DFT results

Q: What does DFT-LDA give for the (1 0 0) facet of tetragonal SrSnP (P4/nmm) (8.6 Å slab)?
A: The mean density of states in a window of roughly ±0.2 eV centred on E_F is 0.351 states/eV per atom.

Task: estimate the WC result for cubic Ru (Fm-3m).
Answer: mean density of states in a window of roughly ±0.2 eV centred on E_F 1.053 states/eV per atom and avg. Fermi velocity v_F 6.940 10⁵ m/s

Task: estimate the DFT (PBE) result for the (1 1 1) facet of L12 TiCo3 (6.1 Å slab).
Answer: mean density of states in a window of roughly ±0.2 eV centred on E_F 1.116 states/eV per atom, near-E_F spin polarization -53.36 % and maximum site-projected spin moment 1.232 μB

Task: estimate the revPBE+D3(BJ) result for trigonal AgCuAl (P3m1).
Answer: mean density of states in a window of roughly ±0.2 eV centred on E_F 0.296 states/eV per atom and avg. Fermi velocity v_F 9.369 10⁵ m/s

Task: estimate the DFT (PBE) result for the (1 0 0) facet of orthorhombic Ca2MgPtPd (Imm2) (6.5 Å slab).
Answer: mean density of states in a window of roughly ±0.2 eV centred on E_F 0.457 states/eV per atom

Task: estimate the DFT (PBEsol) result for the (010) surface of CoPtNi (Imm2) (7.2 Å film).
Answer: mean density of states in a window of roughly ±0.2 eV centred on E_F 1.346 states/eV per atom, near-E_F spin polarization -72.45 % and maximum site-projected spin moment 2.017 μB

Task: estimate the DFT (PBE) result for the (001) surface of CoGa2 (P4/mmm) (17.1 Å film).
Answer: mean density of states in a window of roughly ±0.2 eV centred on E_F 0.557 states/eV per atom

Q: What does WC give for the (0 0 1) facet of monoclinic TiGeSi (C2/c) (10.8 Å slab)?
A: The mean density of states in a window of roughly ±0.2 eV centred on E_F is 0.652 states/eV per atom.

Task: estimate the DFT-LDA result for the (0 0 1) facet of orthorhombic Ca2CuO3 (Immm) (18.1 Å slab) (remark: doubtful).
Answer: mean density of states in a window of roughly ±0.2 eV centred on E_F 0.108 states/eV per atom

Q: What does DFT (PBE) give for the (1 1 0) facet of B2 CoFe (11.9 Å slab)?
A: The mean density of states in a window of roughly ±0.2 eV centred on E_F is 0.664 states/eV per atom, the near-E_F spin polarization is -52.58 % and the maximum site-projected spin moment is 2.840 μB.

Task: estimate the DFT-LDA result for 1T-TiSe2.
Answer: mean density of states in a window of roughly ±0.2 eV centred on E_F 0.340 states/eV per atom and avg. Fermi velocity v_F 3.626 10⁵ m/s

Q: What does RPBE give for the (1 1 1) facet of Cu3Au-type TiZn3 (17.8 Å slab)?
A: The mean density of states in a window of roughly ±0.2 eV centred on E_F is 0.758 states/eV per atom.

Task: estimate the DFT (PBEsol) result for the (10-10) facet of silver subfluoride (Ag2F) (5.1 Å slab).
Answer: mean density of states in a window of roughly ±0.2 eV centred on E_F 0.203 states/eV per atom

Task: estimate the PBE+D3(BJ) result for a 2D sheet of monoclinic HfZrSe3Te (Pm) (layer number N = 1) (remark: doubtful).
Answer: mean density of states in a window of roughly ±0.2 eV centred on E_F 0.131 states/eV per atom

Task: estimate the DFT (PBE) result for the (1 0 0) facet of tetragonal TiNbO4 (I-4m2) (5.9 Å slab).
Answer: mean density of states in a window of roughly ±0.2 eV centred on E_F 0.317 states/eV per atom, near-E_F spin polarization 25.87 % and maximum site-projected spin moment 0.168 μB

Task: estimate the WC result for the (1 1 0) facet of α-Sn (Fd-3m) (H-passivated thin film, t = 18.8 Å) (remark: doubtful).
Answer: mean density of states in a window of roughly ±0.2 eV centred on E_F 0.014 states/eV per atom

Q: What does RPBE give for the (001) surface of TaSi2 (I4/mmm) (8.2 Å film)?
A: The mean density of states in a window of roughly ±0.2 eV centred on E_F is 0.388 states/eV per atom.

Q: What does DFT (PBEsol) give for the (1 1 0) facet of tetragonal YScAs2 (P4/mmm) (11.2 Å slab)?
A: The mean density of states in a window of roughly ±0.2 eV centred on E_F is 0.092 states/eV per atom.

Q: What does DFT-LDA give for a 2D sheet of 2H-VS2 (P63/mmc) (3 monolayers)?
A: The mean density of states in a window of roughly ±0.2 eV centred on E_F is 0.639 states/eV per atom, the near-E_F spin polarization is -17.77 % and the maximum site-projected spin moment is 0.780 μB.

Q: What does DFT (PBE) give for the (1 1 0) facet of C1b NiMnSb (6.3 Å slab) (remark: doubtful)?
A: The mean density of states in a window of roughly ±0.2 eV centred on E_F is 0.376 states/eV per atom and the near-E_F spin polarization is 39.28 %.

Task: estimate the DFT (PBE) result for the (11-20) facet of rhombohedral PbGeCSi (R3m) (5.8 Å slab).
Answer: mean density of states in a window of roughly ±0.2 eV centred on E_F 0.554 states/eV per atom

Q: What does DFT (PBE) give for the (11-20) facet of rhombohedral RuRh (R-3m) (8.1 Å slab)?
A: The mean density of states in a window of roughly ±0.2 eV centred on E_F is 1.530 states/eV per atom.

Q: What does DFT (r2SCAN) give for the (1 0 0) facet of monoclinic ZrTiGe2Si2 (C2) (8.7 Å slab)?
A: The mean density of states in a window of roughly ±0.2 eV centred on E_F is 0.415 states/eV per atom.

Task: estimate the DFT (PBEsol) result for the (1 1 0) facet of tetragonal Fe2RhCo (P4/mmm) (8.2 Å slab).
Answer: mean density of states in a window of roughly ±0.2 eV centred on E_F 0.754 states/eV per atom, near-E_F spin polarization -53.82 % and maximum site-projected spin moment 2.990 μB